Computed values

We ran r²SCAN on Li_Ti in L12 TiPt3 (1 in 8) (remark: doubtful) and found that its density of states within about 0.4 eV of the Fermi level is 0.403 states/eV per atom.
We ran GAM on Ta_Y in cubic YPd7 [Fm-3m] (1 in 4) (remark: doubtful) and found that its density of states within about 0.4 eV of the Fermi level is 1.094 states/eV per atom.
When Sn substituting for Zn in Sc4AgZn2In [R-3m] (1 in 8) is calculated with r²SCAN, the density of states within about 0.4 eV of the Fermi level is 0.736 states/eV per atom.
When orthorhombic AgNbS3 [Cmcm] is calculated with GGA-PBEsol, the density of states within about 0.4 eV of the Fermi level is 0.115 states/eV per atom.
When V_Cl^{0} (site 1 of 3) in monoclinic La4CoCl5 [C2/m] (30-atom cell) is calculated with GGA-PBEsol, the density of states within about 0.4 eV of the Fermi level is 0.700 states/eV per atom.
When Sb_Si in trigonal Co2AlSi2 [P-3m1] (1 in 18) is calculated with r2SCAN+SOC, the density of states within about 0.4 eV of the Fermi level is 0.301 states/eV per atom.
We ran vdW-DF2 on Ni_Ir in triclinic BaIrO5 [P-1] (1 in 4) and found that its density of states within about 0.4 eV of the Fermi level is 0.502 states/eV per atom, its spin polarisation near the Fermi level is -34.03 %, its net spin moment of the cell is 2.404 μB and its largest spin moment on one atom is 0.593 μB.
We ran r²SCAN on triclinic Cu3AgAl3 [P1] and found that its density of states within about 0.4 eV of the Fermi level is 0.263 states/eV per atom, its shear modulus (Hill average) is 45.24 GPa, its Young's modulus (Hill average) is 121.0 GPa, its energy of mixing from Ag4Al3 and Cu4Al3 in the R3 structure is 28.07 meV/atom, its Poisson's ratio (Hill average) is 0.337 and its longitudinal speed of sound in a polycrystal is 5.298 km/s.
When Ag_Pd (next to 4 Au and 8 Pd) in tetragonal Pd5Au2Cu [I4/mmm] (1 in 20) is calculated with TM, the density of states within about 0.4 eV of the Fermi level is 1.002 states/eV per atom.
We ran GGA-PBEsol on Pd_Ir in orthorhombic Y2IrNiAl [Imm2] (25% Pd) and found that its density of states within about 0.4 eV of the Fermi level is 0.751 states/eV per atom.
We ran GGA-PBEsol on V_Nb^{0} (site 1 of 3) in tetragonal SrNb7O9 [P4/mmm] (34-atom cell) and found that its density of states within about 0.4 eV of the Fermi level is 0.249 states/eV per atom.
When Al_Co^{0} in tetragonal Ti2CoAl [I4/mmm] (32-atom cell) is calculated with r²SCAN (remark: doubtful: the cells may be in different spin or electronic states, so their differences needn't come from the stated change), the density of states within about 0.4 eV of the Fermi level is 0.804 states/eV per atom, the spin polarisation near the Fermi level is 8.42 % and the net spin moment of the cell is 5.747 μB.
We ran TM on rhombohedral PtTe [R-3m] and found that its density of states within about 0.4 eV of the Fermi level is 0.449 states/eV per atom.
We ran HSE on Mg7Sc7P2Se12 [R3] (close pair) and found that its density of states within about 0.4 eV of the Fermi level is 0.394 states/eV per atom.
When a neutral Mo-on-V antisite in Ti2VMo5 [I4/mmm] (32-atom cell) is calculated with GGA-PBEsol, the density of states within about 0.4 eV of the Fermi level is 0.946 states/eV per atom.
When orthorhombic MnFe8Pd3 [Pmmm] is calculated with HSEsol, the density of states within about 0.4 eV of the Fermi level is 0.382 states/eV per atom, the spin polarisation near the Fermi level is -40.33 % and the largest spin moment on one atom is 4.029 μB.